Computed values

* aminobenzene adsorbed on the pristine GaSb(110) surface, associative (non-dissociative) adsorption at 0.63 nm⁻²: rev-vdW-DF2//r2SCAN+rVV10 (remark: the same calculation in r2SCAN+rVV10 missed its lab check) E_slab+ads − E_slab − E_ads,free -1.04 eV